Computed values

[r²SCAN+rVV10] hydroxylated (-111) surface of monoclinic HfO2 with 2.3 terminal and 2.3 bridging OH groups per nm², surface Hf atom (bonded to 6 O, and to O of the adsorbate; 1.9 Å below the adsorbate-free surface's top heavy atom; one of 2 alike) beside intact adsorbed 2,2,6,6-tetramethyl-3,5-heptanedione (enol), coverage 0.57 per nm² (remark: at best metastable, as a reacted form is lower): smallest bonded Hf–O distance = 1.99 angstrom, maximum Hf–O bond length = 2.25 angstrom, Hf(surface)-O(adsorbate) bond distance = 2.63 angstrom